First-principles data

At the GGA-PBEsol level, CaBiBO4 (C2/m) shows an electron effective mass of 0.64 mₑ. At the GGA-PBEsol level, orthorhombic ordered Mg0.2Cd0.8Se0.2Te0.8 (Imm2) shows an electron effective mass of 0.08 mₑ. At the BEEF-vdW level, monoclinic RbNaZnS2 (C2/c) shows an electron effective mass of 0.28 mₑ. At the r²SCAN level, ScAl4Sb2P3 (P1) (remark: doubtful) shows an electron effective mass of 0.57 mₑ.